DFT results

formula  symmetry  case  theory  remark  electron affinity χ [eV]
CuTeSeCl  No. 14  sheet, 2-layer  HSE06+D3  -  4.00
(100)-oriented Cd3Hg2SeTe4 surface  No. 44  6.8 Å thick  r²SCAN  -  3.99
MoO2Cl2  Pmc21  sheet, 1 layer  LDA  -  6.05
BeZnSn2As4  I-4  (100) surface, 5.7 Å film  HSE06  -  3.91
(11-20)-oriented YScCTe surface  No. 186  7.3 Å thick  r²SCAN  -  3.18
Ba4PoI4  C2/m  (110) surface, 9.2 Å film  N12  -  2.21
BeZnTe2  P3m1  (11-20) surface, 6.2 Å film  PBEsol  -  3.86
(110)-oriented ordered Hg0.5Zn0.5Te surface  No. 122  8.9 Å thick  r2SCAN+rVV10  -  3.80
SrAlSiH  -  (11-20) film, ~8 Å thick, outermost H replaced by Cl  PBEsol  -  3.68
Ga4BP5  R3m  (11-20) surface, 7.4 Å film  r²SCAN  -  4.26
(11-20)-oriented MgBeSe2 surface  No. 156  11.6 Å thick  r²SCAN  -  2.44
(100)-oriented ordered In0.2Ga0.8P surface  No. 119  7.8 Å thick  mBEEF  -  4.11
(311)-oriented alpha-CaF2 surface  -  21.2 Å thick  r2SCAN+D4  -  1.06
CdZn3Te4  R3m  (11-20) surface, 8.7 Å film  r²SCAN  -  3.34
(110)-oriented SrFe2ZrO6 surface  No. 31  8.8 Å thick  r²SCAN  not the ground state  3.72
(10-11)-oriented WN2 surface  No. 181  15.8 Å thick  r²SCAN  -  4.95
EuCl2  Pnma  (010) surface, 4.4 Å film  HSE03  -  1.99
(010)-oriented Ag3BrI2 surface  No. 44  6.7 Å thick  HSE06  doubtful  3.33
Ba2MgF6  -  (100) film, thickness t ≈ 8 Å (ordered-cell indices), Cl substitution at the outermost F sites  PBEsol  -  1.92
(100)-oriented ordered CdS0.4Se0.6 surface  No. 44  4.2 Å thick  r²SCAN  -  3.71
BiSF  -  sheet  MS0  doubtful  4.98
BaPdS2  -  (110) film, ~11 Å thick, outermost Ba replaced by Sr  HSEsol  -  3.09
SnPtS2Se2  -  neutral Sn vacancy (VSn) in a sheet, 36-atom host supercell  HISS+SOC  doubtful  4.87
(100)-oriented MgGaAs surface  No. 5  14.8 Å thick  HSE12s  -  4.20